First-principles data

| compound | symmetry | case | method | result |
|---|---|---|---|---|
| TiAg3Zn12 | P4/mmm | Cd substituting for Ag (site 1 of 2), 1 in 6 | r2SCAN+SOC | DOS near EF (about ±0.4 eV) 0.296 states/eV per atom |
| TiW6 | R-3m | Ta substituting for Ti, 1 in 4 | DFT-HSE06 | DOS near EF (about ±0.4 eV) 0.339 states/eV per atom |
| Mg5LaY2 | I4/mmm, no. 139 | neutral La_Y, 40 atoms per supercell | optB88-vdW | DOS near EF (about ±0.4 eV) 0.743 states/eV per atom |
| PdCu6 | R-3m, no. 166 | Zn_Cu (site 3 of 3), 1-in-24 replacement | rMS-RPBEl | DOS near EF (about ±0.4 eV) 0.304 states/eV per atom |
| Hf4ZrSe8Te2 | P3m1, no. 156 | neutral V_Se (site 5 of 8), 45 atoms per supercell | r2SCAN+D3(BJ)-ATM | DOS near EF (about ±0.4 eV) 0.271 states/eV per atom |
| Hf2Ge | P-62m, no. 189 | neutral V_Ge (site 2 of 2), 27 atoms per supercell | DFT-PBEsol | DOS near EF (about ±0.4 eV) 0.642 states/eV per atom |
| Sc2Zr2BiAs | I4mm, no. 107 | neutral V_Bi, 30 atoms per supercell | r2SCAN+SOC | DOS near EF (about ±0.4 eV) 0.925 states/eV per atom |
| Ca2Au4AgGa3 | P-4m2, no. 115 | neutral V_Ga (8-fold site), 30 atoms per supercell | DFT-PBEsol | DOS near EF (about ±0.4 eV) 0.401 states/eV per atom |
| Ti2CrIr | Fm-3m, no. 225 | Ag_Ir, 1-in-8 replacement | DFT-r2SCAN | DOS near EF (about ±0.4 eV) 0.696 states/eV per atom; spin polarization near the Fermi level -61.60 %; total spin magnetic moment of the cell 5.019 Bohr magnetons; largest on-site spin moment 1.522 Bohr magnetons |
| CaPd2Au4 | I4/mmm | - | DFT-r2SCAN | DOS near EF (about ±0.4 eV) 0.344 states/eV per atom; modulus of rigidity (Hill average) 35.14 GPa; modulus of elasticity (Hill average) 96.34 GPa; elastic stiffness constant C11 163.3 GPa; elastic stiffness constant C12 122.4 GPa; elastic stiffness constant C13 86.93 GPa |
| LaPd4Ag2 | I4/mmm, no. 139 | neutral V_Ag, 28 atoms per supercell | DFT-r2SCAN | DOS near EF (about ±0.4 eV) 0.391 states/eV per atom |
| V2HfMoO8 | Cmm2 | - | v2-sregTM | DOS near EF (about ±0.4 eV) 0.388 states/eV per atom; spin polarization near the Fermi level 45.61 %; largest on-site spin moment 1.244 Bohr magnetons |
| Ta2Sn | I4/mmm, no. 139 | Ti_Ta, 1-in-18 replacement | optB88-vdW | DOS near EF (about ±0.4 eV) 0.527 states/eV per atom |
| Sr2Au4Al3Ge | P-4m2, no. 115 | neutral V_Al (4-fold site), 40 atoms per supercell | HSE12s | DOS near EF (about ±0.4 eV) 0.352 states/eV per atom |
| Hf3Zr3GeSi2 | P-62m, no. 189 | - | DFT-HSE06 | DOS near EF (about ±0.4 eV) 0.409 states/eV per atom |
| ZrV2Ga4 | I4/mmm, no. 139 | Ta_Zr, 1-in-4 replacement | DFT-PBEsol | DOS near EF (about ±0.4 eV) 0.501 states/eV per atom |